Simulation summary

| Formula | Space group | Case | Functional | Surface energy γ [J/m^2] |
|---|---|---|---|---|
| Ag4As2O5 | Pnna | (101) surface plane | r²SCAN | 0.03 |
| PbSb2O6-type CaSb2O6 | - | (10-11) surface plane | r²SCAN | 1.06 |